Computed values

We ran AM05 on Sn3Pb2Si3 (space group P3m1) and found that its volume is 30.6 Å³/atom.

We ran r²SCAN on TiTaWAl (space group F-43m) and found that its volume is 16.4 Å³/atom.

When Ag1 Ca2 O4 Sc1 (space group P4/mmm) is calculated with r²SCAN, the volume is 16.2 Å³/atom.

We ran GFN1-xTB (tight binding) on SnGe5Si2 (space group Cmm2) (+1.5% biaxial strain in the (001) plane) and found that its volume is 24.9 Å³/atom.

We ran AM05 on Mg2Sc6CO (space group Fm-3m) and found that its volume is 18.4 Å³/atom.

When 4H-SnS2 is calculated with r2SCAN+rVV10, the volume is 23.1 Å³/atom.

When Ag1 Ga1 P2 S2 Se4 (space group C2) is calculated with PET-OMat-S+D3(BJ) (machine-learned potential), the volume is 22.4 Å³/atom.

We ran r²SCAN on Ga1 Na1 S2 (space group I-42d) and found that its volume is 22.8 Å³/atom.

We ran MACE-MPA-0 (machine-learned potential) on Ga5 N3 O3 (space group Pmm2) and found that its volume is 12.8 Å³/atom.

We ran r²SCAN on Nb4TaCN4 (space group P-6m2) and found that its volume is 11.0 Å³/atom.

When FeTaCSe2 (space group P3m1) is calculated with rev-vdW-DF2, the volume is 15.7 Å³/atom.

When N3 Y2 Zr1 (space group P-3m1) is calculated with GGA-PBEsol, the volume is 13.3 Å³/atom.